Computed values

MnFe5PtPd (No. 38); OFR2; DOS within ~0.4 eV of E_F 0.747 states/eV per atom; spin polarization around the Fermi energy -51.05 %; maximum atom-resolved spin moment 3.630 μB
BiSbS3 (No. 12), two-dimensional crystal, N = 2 layers; N12-SX; calculated energy band gap 1.88 eV
wolframite-type nickel molybdate, Si on the O site (next to 2 Mo and 1 Ni), 1 out of 32; DFT (r2SCAN) (remark: not the ground state); net spin magnetisation per cell 12 μB; maximum atom-resolved spin moment 1.595 μB
AgNiS2 (No. 194); MACE-MPA-0 (machine-learned potential); average volume per atom 17.9 Å^3/atom